Calculated properties

1. beta1-PdZn: RPBE + Boltzmann transport with electron-phonon scattering (remark: the same calculation in r2SCAN missed its lab check on Hall coefficients for a constant mean free path; so anisotropic that a polycrystal's value can lie far from the mean) ordinary weak-field Hall coefficient at 295 K (negative if electron-like) (field along a) 0.005 ×10⁻¹⁰ m³/C, ordinary weak-field Hall coefficient at 295 K (negative if electron-like) (field along c) 1.26 ×10⁻¹⁰ m³/C, ordinary weak-field Hall coefficient at 295 K (negative if electron-like) (averaged over directions) 0.424 ×10⁻¹⁰ m³/C, phonon-limited Hall mobility at 295 K (from the means over directions) 10 cm²/(V s)
2. Sr-substituted rocksalt MgO (4 Sr_Mg per 16-f.u. cell), one SQS realization, zero-stress geometry, s.g. P1: r2SCAN+rVV10 (remark: not checked against measurements) share of O in the valence band edge 0.85, share of Sr in the valence band edge 0.15, share of Mg in the conduction band edge 0.41, share of O in the conduction band edge 0.40, share of Sr in the conduction band edge 0.19